Simulation summary

AlMg5Ca6 (space group Immm) by DFT-r2SCAN => plasma frequency 4.39 eV, root mean square (RMS) electron velocity on the Fermi surface 5.77 ×10⁵ m/s, figure of merit ρ0λ 15.7 ×10⁻¹⁶ Ω m², lowest plasma frequency ωp 4.15 eV, ωp,max 4.51 eV, resistivity–mean free path product along the best axis 15.3 ×10⁻¹⁶ Ω m²
Ca2Au3Ga4 (space group Cmce) by DFT-r2SCAN => plasma frequency 4.24 eV, root mean square (RMS) electron velocity on the Fermi surface 5.87 ×10⁵ m/s, figure of merit ρ0λ 17.4 ×10⁻¹⁶ Ω m², lowest plasma frequency ωp 3.62 eV, ωp,max 4.81 eV, resistivity–mean free path product along the best axis 13.8 ×10⁻¹⁶ Ω m²
MnCu5Zn8 (space group C2) by DFT-r2SCAN => plasma frequency 4.86 eV, root mean square (RMS) electron velocity on the Fermi surface 7.10 ×10⁵ m/s, figure of merit ρ0λ 16.2 ×10⁻¹⁶ Ω m², lowest plasma frequency ωp 4.67 eV, ωp,max 5.19 eV, resistivity–mean free path product along the best axis 15.1 ×10⁻¹⁶ Ω m²
BiSr6O8 (space group Fm-3m) by DFT-r2SCAN => plasma frequency 1.23 eV, root mean square (RMS) electron velocity on the Fermi surface 2.19 ×10⁵ m/s, figure of merit ρ0λ 82.0 ×10⁻¹⁶ Ω m², spin polarisation of the current -31 %
Cu4PdY5 (space group P4/mmm) by DFT-r2SCAN => plasma frequency 4.63 eV, root mean square (RMS) electron velocity on the Fermi surface 5.43 ×10⁵ m/s, figure of merit ρ0λ 12.9 ×10⁻¹⁶ Ω m², lowest plasma frequency ωp 3.52 eV, ωp,max 5.09 eV, resistivity–mean free path product along the best axis 10.7 ×10⁻¹⁶ Ω m²
Ag2CaSr (space group Pmma) by DFT-r2SCAN => plasma frequency 4.11 eV, root mean square (RMS) electron velocity on the Fermi surface 5.41 ×10⁵ m/s, figure of merit ρ0λ 18.1 ×10⁻¹⁶ Ω m², lowest plasma frequency ωp 3.64 eV, ωp,max 4.89 eV, resistivity–mean free path product along the best axis 13.3 ×10⁻¹⁶ Ω m²
Sr3Ni4Ga4 (space group I-43m) by DFT-r2SCAN => plasma frequency 2.55 eV, root mean square (RMS) electron velocity on the Fermi surface 3.27 ×10⁵ m/s, figure of merit ρ0λ 25.7 ×10⁻¹⁶ Ω m²
Al8Mn4Tb (space group I4/mmm) by DFT-r2SCAN => plasma frequency 2.56 eV, root mean square (RMS) electron velocity on the Fermi surface 3.61 ×10⁵ m/s, figure of merit ρ0λ 28.6 ×10⁻¹⁶ Ω m², lowest plasma frequency ωp 2.30 eV, ωp,max 3.02 eV, resistivity–mean free path product along the best axis 20.4 ×10⁻¹⁶ Ω m²
TiW (space group Pmma) by DFT-r2SCAN => plasma frequency 4.30 eV, root mean square (RMS) electron velocity on the Fermi surface 3.28 ×10⁵ m/s, figure of merit ρ0λ 9.19 ×10⁻¹⁶ Ω m², lowest plasma frequency ωp 1.61 eV, ωp,max 5.15 eV, resistivity–mean free path product along the best axis 6.42 ×10⁻¹⁶ Ω m²
Ta2BaF11 (space group Ibam) by DFT-r2SCAN => plasma frequency 0.38 eV, root mean square (RMS) electron velocity on the Fermi surface 1.40 ×10⁵ m/s, figure of merit ρ0λ 494 ×10⁻¹⁶ Ω m², lowest plasma frequency ωp 0.05 eV, ωp,max 0.59 eV, resistivity–mean free path product along the best axis 215 ×10⁻¹⁶ Ω m²
Ir2RhFe3 (space group Cmmm) by DFT-r2SCAN => plasma frequency 1.95 eV, root mean square (RMS) electron velocity on the Fermi surface 2.77 ×10⁵ m/s, figure of merit ρ0λ 42.9 ×10⁻¹⁶ Ω m², lowest plasma frequency ωp 1.74 eV, ωp,max 2.29 eV, resistivity–mean free path product along the best axis 27.6 ×10⁻¹⁶ Ω m²
CoTiGe (space group P-62m) by DFT-r2SCAN => plasma frequency 1.86 eV, root mean square (RMS) electron velocity on the Fermi surface 2.33 ×10⁵ m/s, figure of merit ρ0λ 36.0 ×10⁻¹⁶ Ω m², lowest plasma frequency ωp 0.70 eV, ωp,max 3.06 eV, resistivity–mean free path product along the best axis 13.9 ×10⁻¹⁶ Ω m²
Ti2VCuN (space group P4/mmm) by DFT-r2SCAN => plasma frequency 2.78 eV, root mean square (RMS) electron velocity on the Fermi surface 2.71 ×10⁵ m/s, figure of merit ρ0λ 17.9 ×10⁻¹⁶ Ω m², lowest plasma frequency ωp 2.76 eV, ωp,max 2.79 eV, resistivity–mean free path product along the best axis 17.0 ×10⁻¹⁶ Ω m²
Hf4GaC3 (space group P63/mmc) by DFT-r2SCAN => plasma frequency 3.43 eV, root mean square (RMS) electron velocity on the Fermi surface 6.54 ×10⁵ m/s, figure of merit ρ0λ 27.6 ×10⁻¹⁶ Ω m², lowest plasma frequency ωp 1.65 eV, ωp,max 4.04 eV, resistivity–mean free path product along the best axis 20.1 ×10⁻¹⁶ Ω m²
Sc4Ta2C3S3 (space group C2/c) by DFT-r2SCAN => plasma frequency 3.29 eV, root mean square (RMS) electron velocity on the Fermi surface 3.95 ×10⁵ m/s, figure of merit ρ0λ 19.2 ×10⁻¹⁶ Ω m², lowest plasma frequency ωp 1.28 eV, ωp,max 3.97 eV, resistivity–mean free path product along the best axis 13.6 ×10⁻¹⁶ Ω m²
Sc2AgS4 (space group Fd-3m) by DFT-r2SCAN => plasma frequency 2.58 eV, root mean square (RMS) electron velocity on the Fermi surface 3.67 ×10⁵ m/s, figure of merit ρ0λ 28.2 ×10⁻¹⁶ Ω m²
InAu6La (space group Pmm2) by DFT-r2SCAN => plasma frequency 5.04 eV, root mean square (RMS) electron velocity on the Fermi surface 7.51 ×10⁵ m/s, figure of merit ρ0λ 15.8 ×10⁻¹⁶ Ω m², lowest plasma frequency ωp 4.31 eV, ωp,max 5.87 eV, resistivity–mean free path product along the best axis 13.1 ×10⁻¹⁶ Ω m²
Zn2Pt2MgLa (space group P-3m1) by DFT-r2SCAN => plasma frequency 4.79 eV, root mean square (RMS) electron velocity on the Fermi surface 7.55 ×10⁵ m/s, figure of merit ρ0λ 16.9 ×10⁻¹⁶ Ω m², lowest plasma frequency ωp 3.66 eV, ωp,max 5.26 eV, resistivity–mean free path product along the best axis 14.3 ×10⁻¹⁶ Ω m²
Zn4Au2Y (space group Cmmm) by DFT-r2SCAN => plasma frequency 6.44 eV, root mean square (RMS) electron velocity on the Fermi surface 8.81 ×10⁵ m/s, figure of merit ρ0λ 11.2 ×10⁻¹⁶ Ω m², lowest plasma frequency ωp 4.77 eV, ωp,max 7.15 eV, resistivity–mean free path product along the best axis 9.25 ×10⁻¹⁶ Ω m²
Cu2PtPd9 (space group P4/mmm) by DFT-r2SCAN => plasma frequency 5.21 eV, root mean square (RMS) electron velocity on the Fermi surface 3.45 ×10⁵ m/s, figure of merit ρ0λ 8.22 ×10⁻¹⁶ Ω m², lowest plasma frequency ωp 4.92 eV, ωp,max 5.36 eV, resistivity–mean free path product along the best axis 7.85 ×10⁻¹⁶ Ω m²
Cr3Si-type Nb3Si by DFT-r2SCAN => plasma frequency 3.94 eV, root mean square (RMS) electron velocity on the Fermi surface 2.84 ×10⁵ m/s, figure of merit ρ0λ 9.52 ×10⁻¹⁶ Ω m²
AuSbTe2 (space group R-3m) by r²SCAN+rVV10 => plasma frequency 6.69 eV, root mean square (RMS) electron velocity on the Fermi surface 12.1 ×10⁵ m/s, figure of merit ρ0λ 13.6 ×10⁻¹⁶ Ω m², lowest plasma frequency ωp 6.59 eV, ωp,max 6.90 eV, resistivity–mean free path product along the best axis 13.0 ×10⁻¹⁶ Ω m²
CuMgSrGe2 (space group I-4m2) by DFT-r2SCAN => plasma frequency 4.31 eV, root mean square (RMS) electron velocity on the Fermi surface 7.97 ×10⁵ m/s, figure of merit ρ0λ 21.5 ×10⁻¹⁶ Ω m², lowest plasma frequency ωp 3.82 eV, ωp,max 4.54 eV, resistivity–mean free path product along the best axis 20.0 ×10⁻¹⁶ Ω m²
ZnCuTiZr (space group Pma2) by DFT-r2SCAN => plasma frequency 2.06 eV, root mean square (RMS) electron velocity on the Fermi surface 2.12 ×10⁵ m/s, figure of merit ρ0λ 27.4 ×10⁻¹⁶ Ω m², lowest plasma frequency ωp 2.03 eV, ωp,max 2.11 eV, resistivity–mean free path product along the best axis 23.8 ×10⁻¹⁶ Ω m²
Be3Ta (space group R-3m) by DFT-r2SCAN => plasma frequency 3.57 eV, root mean square (RMS) electron velocity on the Fermi surface 4.62 ×10⁵ m/s, figure of merit ρ0λ 18.8 ×10⁻¹⁶ Ω m², lowest plasma frequency ωp 3.21 eV, ωp,max 3.74 eV, resistivity–mean free path product along the best axis 17.5 ×10⁻¹⁶ Ω m²
In3Ni2Sc3 (space group P-62m) by DFT-r2SCAN => plasma frequency 3.97 eV, root mean square (RMS) electron velocity on the Fermi surface 4.57 ×10⁵ m/s, figure of merit ρ0λ 15.4 ×10⁻¹⁶ Ω m², lowest plasma frequency ωp 2.89 eV, ωp,max 5.52 eV, resistivity–mean free path product along the best axis 8.02 ×10⁻¹⁶ Ω m²
BaIr4In6 (space group I-42m) by DFT-r2SCAN => plasma frequency 2.08 eV, root mean square (RMS) electron velocity on the Fermi surface 2.45 ×10⁵ m/s, figure of merit ρ0λ 30.8 ×10⁻¹⁶ Ω m², lowest plasma frequency ωp 1.97 eV, ωp,max 2.29 eV, resistivity–mean free path product along the best axis 25.5 ×10⁻¹⁶ Ω m²
CrWP (space group Pnma) by DFT-r2SCAN => plasma frequency 1.92 eV, root mean square (RMS) electron velocity on the Fermi surface 1.70 ×10⁵ m/s, figure of merit ρ0λ 26.0 ×10⁻¹⁶ Ω m², lowest plasma frequency ωp 1.11 eV, ωp,max 2.63 eV, resistivity–mean free path product along the best axis 15.6 ×10⁻¹⁶ Ω m²
NbInBiO6 (space group P42nm) by DFT-r2SCAN => plasma frequency 2.27 eV, root mean square (RMS) electron velocity on the Fermi surface 3.85 ×10⁵ m/s, figure of merit ρ0λ 37.2 ×10⁻¹⁶ Ω m², lowest plasma frequency ωp 0.89 eV, ωp,max 2.70 eV, resistivity–mean free path product along the best axis 26.2 ×10⁻¹⁶ Ω m²
PtNi2 (space group Cmcm) by DFT-r2SCAN => plasma frequency 5.79 eV, root mean square (RMS) electron velocity on the Fermi surface 3.84 ×10⁵ m/s, figure of merit ρ0λ 7.13 ×10⁻¹⁶ Ω m², lowest plasma frequency ωp 5.59 eV, ωp,max 6.13 eV, resistivity–mean free path product along the best axis 6.31 ×10⁻¹⁶ Ω m²
CaY4Zn5 (space group P4/mmm) by DFT-r2SCAN => plasma frequency 3.70 eV, root mean square (RMS) electron velocity on the Fermi surface 3.79 ×10⁵ m/s, figure of merit ρ0λ 15.5 ×10⁻¹⁶ Ω m², lowest plasma frequency ωp 3.29 eV, ωp,max 3.88 eV, resistivity–mean free path product along the best axis 13.8 ×10⁻¹⁶ Ω m²
TiULiS4 (space group Imma) by DFT-r2SCAN => plasma frequency 0.78 eV, root mean square (RMS) electron velocity on the Fermi surface 1.02 ×10⁵ m/s, figure of merit ρ0λ 95.9 ×10⁻¹⁶ Ω m², lowest plasma frequency ωp 0.60 eV, ωp,max 0.89 eV, resistivity–mean free path product along the best axis 79.7 ×10⁻¹⁶ Ω m²